Computed values

When TiMo3C4 in P3m1 is calculated with GGA-PBE (remark: doubtful: it includes the strain energy of another functional's geometry), the formation energy per atom is 0.02 eV per atom.